Compound & Space group & Case & Method & Remark & Result \\
\hline
Pb₃STe₂ & C2/m & - & GGA-PBEsol & - & volume 31 Å3/atom \\
Sc₂FePt & Fm-3m & point defect Al_Fe, substituted fraction x = 1/8 & BLYP & doubtful: it includes the strain energy of another functional's geometry & ΔE_sub -0.6 eV \\
MgCd₂Te₃ & P3m1 & - & B3LYP & - & calculated largest energy gap near the Fermi level 1.957 eV; calculated highest occupied to lowest unoccupied eigenvalue gap 1.957 eV \\
Rh6CuAl5 & C2/m & neutral Cu-on-Rh antisite (next to 6 Al and 2 Cu), 36-atom cell & HSE & - & DOS within ~0.4 eV of E_F 0.142 states/eV per atom \\
CaPd2P2 & P2/m & Ba substituting for Ca, 1 in 6 & r2SCAN+D3(BJ) & - & DOS within ~0.4 eV of E_F 0.333 states/eV per atom \\
Ba₅Pd₂Sn & Fmmm & point defect K_Ba (site 3 of 3), substituted fraction x = 1/20 & PET-OMat-S (machine-learned potential) & - & ΔE_sub 0.6 eV \\
Ba₃Ti₂O₆ & I4/mmm & point defect V_Ba× (9-fold site), periodic cell with 44 atoms & r²SCAN & - & DOS within ~0.4 eV of E_F 0.331 states/eV per atom \\
V₄W₃Cr(110) & P4/mmm & slab thickness = 6.4 Å & HISS & - & calculated bandgap 0.0 eV \\
Ag2HgGeSe2Te2 & C2 & - & PET-OMAD-S (machine-learned potential) & - & volume 29 Å3/atom \\
ThPb₃ & - & slab cut parallel to the (111) plane, thickness of about 11 Å, with substitution of the outermost Pb by Sn & r²SCAN & - & work function φ 3.8 eV \\
GeSeTe & Pmm2 & two-dimensional crystal, 5L & vdW-DF3-opt2 & - & calculated bandgap 0.0 eV \\
Y₂Sc₄Ge₃O₂ & I4/mmm & point defect V_Ge× (8-fold site), vs. pure elements, 33 atoms/cell & r²SCAN & - & formation energy E_f 4.1 eV \\
IrBi3O7 & Cmcm & - & GGA-PBEsol & - & lattice parameter a 7.675 Å; lattice constant b 10.67 Å; c lattice constant 7.467 Å \\
Y₂SbO₂ & Fmmm & - & r²SCAN & - & DOS within ~0.4 eV of E_F 0.147 states/eV per atom \\
YIr₂GaSi(100) & P4/nmm & slab thickness = 6.1 Å & HSE12s & - & DOS within ~0.2 eV of E_F 0.350 states/eV per atom \\
SnPtSe₄ & - & point defect Al_Sn in a sheet, doped with 16.7% aluminum & r²SCAN & - & work function φ 6.0 eV \\